First-principles data

We ran TM on a neutral V_O center (site 6 of 7) in Cu3K2Ge5O14 (P-1, triclinic) (48-atom host supercell) and found that its total magnetic moment per cell is 6 μ_B and its highest spin magnetic moment among all atomic sites is 0.648 μ_B.

When an O_Cl center in Hg3AsS4Cl (P63mc, hexagonal) (1 out of 4) is calculated with TASK, the total magnetic moment per cell is 1 μ_B and the highest spin magnetic moment among all atomic sites is 0.157 μ_B.

When Ga5Mn (Cm, monoclinic) is calculated with r2SCAN meta-GGA, the total magnetic moment per cell is 10.76 μ_B and the highest spin magnetic moment among all atomic sites is 2.856 μ_B.

When an In_Ir center in Ni7Ir (Fm-3m, cubic) (1 out of 4) is calculated with HSE06 hybrid DFT (remark: doubtful), the total magnetic moment per cell is 27.92 μ_B.

When a W_Zn center (site 2 of 2) in α-zinc orthovanadate (1 out of 6) is calculated with r2SCAN+D3(BJ)-ATM, the total magnetic moment per cell is 4 μ_B and the highest spin magnetic moment among all atomic sites is 0.888 μ_B.

When an As_Se center (next to 2 Ag, 3 Ca and 1 Y) in AgYCa2Se4 (P2/m, monoclinic) (1 out of 16) is calculated with DD-PBE0 (remark: doubtful: the run may have ended in a false, metastable or unconverged electronic or spin state), the total magnetic moment per cell is 0.500 μ_B and the highest spin magnetic moment among all atomic sites is 0.119 μ_B.

We ran BEEF-vdW on a neutral Ni-on-Mn antisite in Ac2MnNiO6 (C2/m) (40-atom cell) (remark: doubtful: the moment doesn't fit the electron count, so bands are partly filled on this k-mesh) and found that its total magnetic moment per cell is 16.74 μ_B and its highest spin magnetic moment among all atomic sites is 2.906 μ_B.

We ran r2SCAN+rVV10 on a neutral V_Ni center (4-fold site) in nickel metasilicate (NiSiO3) (C2/c, monoclinic) (40-atom host supercell) and found that its total magnetic moment per cell is 16 μ_B and its highest spin magnetic moment among all atomic sites is 1.961 μ_B.